Crystal & Symmetry & Case & Method & Remark & Result \\
\hline
C-type Y$_2$O$_3$ & - & vacancy–N defect pair (VY–NO), charge 0, C1 symmetry, local vibrational mode: the only one, mainly a stretch of O-N & r²SCAN & its lab check passed, but had no case like this & isotopic shift in harmonic frequency on replacing the defect's ¹⁴N with ¹⁵N -26.3 cm^-1; change in harmonic vibrational frequency on ¹⁸O labelling of one ¹⁶O lying 1.26 Å from the N of the defect -36.5 cm^-1 \\
diamond-cubic Ge & Fd$\bar{3}$m, #227 & S–As defect pair (SGe–AsGe), at the measured lattice, charge +1, C3v symmetry, local vibrational mode: the only one, 2-fold degenerate & r²SCAN & - & harmonic frequency shift Δω for ³⁴S relative to ³²S at the defect's sulfur site -5.8 cm^-1 \\
zinc-blende GaP & - & H–N defect pair ($\mathrm{H_{i}}$–$\mathrm{N_{P}}$), charge 0, C3v symmetry, local vibrational mode: the 3rd highest of 4, 2-fold degenerate & r²SCAN & - & change in harmonic wavenumber upon deuteration at the defect's H site -13.1 cm^-1; harmonic H/D frequency ratio with the defect's H replaced by D 1.028; isotopic shift in harmonic frequency on replacing the defect's ¹⁴N with ¹⁵N -14.0 cm^-1 \\